Q: What does DFT-PBEsol give for a gallium dopant on a lead site in rhombohedral PbB2ZrO6 [R-3, rhombohedral] (substitution level 1/7)?
A: The net spin moment of the cell is 1 μB and the largest spin moment on one atom is 0.361 μB.

Q: What does DFT-PBEsol give for an arsenic dopant on a selenium site in tetragonal BiSeO [I4/mmm, tetragonal] (substitution level 1/10) (remark: doubtful: the moment doesn't fit the electron count, so bands are partly filled on this k-mesh)?
A: The net spin moment of the cell is 0.801 μB and the largest spin moment on one atom is 0.128 μB.